According to r2SCAN+rVV10, the band of the Si-O stretch of OH bonded to Si (mixed with the bend of OH bonded to Si; motion of the slab's own bonds; 7 modes per cell) at the reacting site before the step O-SiMe3* + WF6 → O-WF5* + SiMe3F (earlier: SiMe3(NMe2) binds at O-H and loses NMe2 as HNMe2) on α-cristobalite SiO2(101) slab bearing 4.9 single silanols (≡Si-OH) per square nanometer of surface (1.6 nm² cell) has a bond length averaged over the stretching bonds of 1.631 Å, a Cartesian harmonic force constant k coupling the two atoms along their bond of 26.2 eV/Å² and a contribution of the assigned motion to the band of 58 %.